formula	case	method	remark	mean Ni-Ni distance [Å]	mean Ni-Ta distance [Å]	mean Ta-Ta distance [Å]
glassy Ni₅₀Ta₅₀	without spin polarization, covalent radii sum plus 0.45 Å tolerance for neighbours	r2SCAN	a learned potential made the glass	2.53	2.71	3.10